Simulation summary

At the HSE06 on r2SCAN geometries level, an O atom (bonded to 3 In and 1 Zn at 2.10 to 2.29 Å) in amorphous InGaZnO4 of low density (5.24 g/cm³) (defect-free, quenched sample 3) (remark: such values missed their lab check; a learned potential made the glass) shows a ¹⁷O quadrupole coupling constant (C_Q) of 1.21 MHz.